First-principles data

compound	theory	interface energy [J/m²]
interface between ScNiGa2 and InP (110)	r2SCAN	0.35
interface between Zr2Ga and O-terminated diamond (001)	r2SCAN	-5.80
interface between ScSi and AlGaAs2 (110)	r2SCAN	0.23
interface between ErSi and Si (001), with F segregated at the interface	r2SCAN	-0.06